Simulation summary

FeB2 (iron diboride) (Pnma, orthorhombic), temperature: 900, doping: 20; a constant relaxation time in r²SCAN; Seebeck coefficient with 10²⁰ electrons per cm³ at 900 K from the bands alone -428 μV/K; Seebeck coefficient with 10²⁰ holes per cm³ at 900 K from the bands alone 375 μV/K